First-principles data

| crystal | case | method | remark | result |
|---|---|---|---|---|
| Cu2O(100) with 5.6 bridging OH per nm² (a model of copper's native oxide) | reaction Ru(EtCp)2 → C14H17Ru* + H* (by C-H scission; Ru(EtCp)2 = bis(ethylcyclopentadienyl)ruthenium) at a full inhibitor layer of acetic acid (bound by AcOH + OH* → C2H3O2* + H2O; 5.6 per nm²), 1.43 nm² cell | rev-vdW-DF2//r2SCAN+rVV10 | not checked against measurements; a higher saddle may lie on the way; other bonds change too | transition-state energy referenced to the reactants at infinite separation 2.56 eV; activation energy Ea referenced to the adsorbed state 3.11 eV; change in transition-state energy on inhibition, inhibited minus uninhibited, most favourable site on each surface 1.86 eV |
| TiO₂ in non-crystalline form | reaction Ti-O + NH3 → Ti-NH2 + H-O of one molecule with one Ti-O bond, lowest value found among bonds of this type | PBE0-D3(BJ) on r2SCAN+rVV10 geometries | barely checked against measurements; a learned potential made the glass; probably about 0.2 eV too low, to judge by coupled cluster on molecules; the search is unsure in glasses with a metal; the attacked bond doesn't fully break | relative TS energy ΔETS (w.r.t. the gas-phase reactant and guest-free glass) 0.43 eV |
| amorphous SiO₂ dried to 1.4 free OH per nm², with strained Si atoms exposed | reaction O-H* + Hf(NMe2)4 → O-Hf(NMe2)3* + HNMe2 (Hf(NMe2)4 = tetrakis(dimethylamido)hafnium) at a full inhibitor layer of butanethiol (bound by BuSH → C4H9S* + H*; 0.7 per nm²), 1.45 nm² supercell | ωB97M-V//r2SCAN+rVV10 | not checked against measurements; from a constrained structure, not a true saddle; one patch of a glass that a learned potential made; the slab has a lower form | transition-state energy referenced to the reactants at infinite separation -1.02 eV; activation energy Ea referenced to the adsorbed state 1.24 eV |
| bare tungsten(110) | reaction Mo(cht)(CO)3 → C10H7MoO3* + H* (by C-H scission; Mo(cht)(CO)3 = tricarbonyl(cycloheptatriene)molybdenum) at a full inhibitor layer of (dimethylamino)trimethylsilane (bound by SiMe3(NMe2) → SiC5H14N* + ½ H2; 2.0 per nm²), 1.48 nm² supercell | optB88-vdW//r2SCAN+rVV10 | not checked against measurements; the inhibitors move aside, over an unknown barrier | transition-state energy referenced to the reactants at infinite separation 0.94 eV; activation energy Ea referenced to the adsorbed state 1.74 eV; change in transition-state energy on inhibition, inhibited minus uninhibited, most favourable site on each surface 5.65 eV; reaction energy from the separated reactants to the adsorbed products -0.13 eV |
| bare ruthenium(0001) | reaction Ru(EtCp)(NC4H4) → C11H12NRu* + H* (by C-H scission; Ru(EtCp)(NC4H4) = (ethylcyclopentadienyl)(pyrrolyl)ruthenium), 1.01 nm² supercell | RPBE//r2SCAN+rVV10 | r2SCAN+rVV10 missed its lab check on barriers; crowded by its periodic images | transition-state energy referenced to the reactants at infinite separation -0.23 eV |
| hydrogenated amorphous silicon carbonitride (SiCN:H) with 39% H (modelled as Si36N22C28H54) | reaction Si-CH3 + HBr → Si-Br + CH4 of one molecule with one Si-CH3 bond, mean over 3 typical bonds | r2SCAN on r2SCAN+rVV10 geometries | barely checked against measurements; the glass is a bond-switching model; probably about 0.2 eV too low, to judge by coupled cluster on molecules; at some sites a higher saddle may lie on the way | relative TS energy ΔETS (w.r.t. the gas-phase reactant and guest-free glass) 1.32 eV; activation barrier ΔE‡ referenced to the molecule's most stable precursor state at the bond 1.19 eV |
| Si₂N₂O in non-crystalline form | reaction Si-N + HBr → Si-Br + H-N of one molecule with one Si-N bond, for one 1.72 Å bond between the attacked Si (bound to 1 O, 3 N) and the leaving N (bound to 3 Si, at 87° and 122° to the bond), selected for a low-energy transition state | r2SCAN+rVV10 | barely checked against measurements; a learned potential made the glass; probably about 0.2 eV too low, to judge by coupled cluster on molecules; the highest of 2 saddles; the attacked bond doesn't fully break | relative TS energy ΔETS (w.r.t. the gas-phase reactant and guest-free glass) 0.63 eV; activation barrier ΔE‡ referenced to the molecule's most stable precursor state at the bond 0.21 eV |
| low-k organosilicate glass (SiCOH) with a 1:1 CH3:Si ratio (Si₂₂C₂₂O₃₃H₆₆ supercell) | reaction Si-CH3 + H2 → Si-H + CH4 of one molecule with one Si-CH3 bond, one site picked for a low-lying product, d(Si–C) = 1.85 Å, attacked Si bound to 3 O + 1 C, leaving C to 3 H + 1 Si, ∠Si–C–X = 110°, 110°, 113° | PBE0-D3(BJ) on r2SCAN+rVV10 geometries | barely checked against measurements; the glass is a bond-switching model; other bonds change too; probably about 0.2 eV too low, to judge by coupled cluster on molecules | relative TS energy ΔETS (w.r.t. the gas-phase reactant and guest-free glass) 3.10 eV; activation barrier ΔE‡ referenced to the molecule's most stable precursor state at the bond 3.07 eV |
| InGaZnO₄ in non-crystalline form | reaction Ga-O + H2 → Ga-H + H-O of one molecule with one Ga-O bond, at one 2.11 Å bond picked as typical, with the attacked Ga bonded to 5 O, and the leaving O to 1 Zn, 2 In and 1 Ga at angles of 98°, 110° and 139° to the bond | PBE0-D3(BJ) on r2SCAN+rVV10 geometries | barely checked against measurements; a learned potential made the glass; other bonds change too; probably about 0.2 eV too low, to judge by coupled cluster on molecules; the search is unsure in glasses with a metal; reducing the cations instead may be far more favourable | relative TS energy ΔETS (w.r.t. the gas-phase reactant and guest-free glass) 2.12 eV; activation barrier ΔE‡ referenced to the molecule's most stable precursor state at the bond 1.81 eV |
| non-crystalline Si₃N₄ with 4.3 surface NH₂ and 4.3 surface NH per square nanometer | reaction [C5H9O2]* + HfCl4 → Cl* + [C5H9O2]HfCl3 at a full inhibitor layer of pivalic acid (bound by tBuCOOH + NH2* → C5H9O2* + NH3; 3.4 per nm²), less one molecule per cell,, 1.16 nm² supercell | ωB97M-V//r2SCAN+rVV10 | not checked against measurements; an unconfirmed saddle; its edge-sharing tetrahedra may be unusually reactive; one patch of a glass that a learned potential made; the slab has a lower form | transition-state energy referenced to the reactants at infinite separation 0.23 eV; activation energy Ea referenced to the adsorbed state 1.94 eV |
| bare Mo(110) | reaction Mo(PhEt)2 → C16H19Mo* + H* (by C-H scission; Mo(PhEt)2 = bis(ethylbenzene)molybdenum) at a full inhibitor layer of butanethiol (bound by BuSH → C4H9S* + ½ H2; 5.9 per nm²), 1.54 nm² cell | rev-vdW-DF2//r2SCAN+rVV10 | not checked against measurements; a structure isn't fully relaxed; from a constrained structure, not a true saddle; the inhibitors move aside, over an unknown barrier | transition-state energy referenced to the reactants at infinite separation 4.42 eV; change in transition-state energy on inhibition, inhibited minus uninhibited, most favourable site on each surface 7.50 eV |
| a-Al₂O₃ (7.2 OH/nm²) | reaction O-[C2H6ClSi]* + MoCl5 → O-MoCl4* + [C2H6ClSi]Cl at a full inhibitor layer of dichlorodimethylsilane (bound by SiMe2Cl2 + H* → SiC2H6Cl* + HCl; 3.6 per nm²), less one molecule per cell,, 1.11 nm² supercell | r2SCAN+rVV10 | not checked against measurements; an unconfirmed saddle; one patch of a glass that a learned potential made; the slab has a lower form | transition-state energy referenced to the reactants at infinite separation 0.67 eV; activation energy Ea referenced to the adsorbed state 1.32 eV |
| Si(100)-(2×1) with H-Si-Si-H surface dimers (one H per dimer atom) | reaction Si-H* + SnCl4 → Si-Cl* + SnHCl3, 1.18 nm² supercell | HSE06-D3(BJ)//r2SCAN+rVV10 with a ωB97M-V cluster correction | r2SCAN+rVV10 missed its lab check on barriers | transition-state energy referenced to the reactants at infinite separation 0.68 eV |
| a-C:H with 36 at.% H (modeled as C₉₆H₅₄) | reaction C=C + HF → C(F)-CH of one molecule with one C=C bond, at one 1.32 Å bond picked as typical, with the attacked C bonded to 3 C, and the double bond's other C to 3 C at angles of 116° and 126° to the bond | PBE0-D3(BJ) on r2SCAN+rVV10 geometries | barely checked against measurements; the glass is a bond-switching model; probably about 0.2 eV too low, to judge by coupled cluster on molecules | relative TS energy ΔETS (w.r.t. the gas-phase reactant and guest-free glass) 2.01 eV; activation barrier ΔE‡ referenced to the molecule's most stable precursor state at the bond 2.47 eV |
| bare platinum(111) | reaction MoO2Cl2 → MoO2Cl* + Cl* at a full inhibitor layer of 3-hexyne (bound by hexyne → C6H9* + ½ H2; 3.0 per nm²), less one molecule per cell,, 1.67 nm² supercell | r2SCAN+rVV10 | not checked against measurements; from a constrained structure, not a true saddle | transition-state energy referenced to the reactants at infinite separation -1.38 eV; activation energy Ea referenced to the adsorbed state 0.16 eV; change in transition-state energy on inhibition, inhibited minus uninhibited, most favourable site on each surface 0.21 eV |
| bare TiN(100) | reaction MoCl5 → MoCl4* + Cl* at a full inhibitor layer of aniline (bound by aniline → C6H6N* + ½ H2; 4.5 per nm²), less one molecule per cell,, 1.78 nm² cell | optB88-vdW//r2SCAN+rVV10 | not checked against measurements; from a constrained structure, not a true saddle; the top may be a constrained point on the way into the layer | transition-state energy referenced to the reactants at infinite separation -1.23 eV; change in transition-state energy on inhibition, inhibited minus uninhibited, most favourable site on each surface 3.84 eV |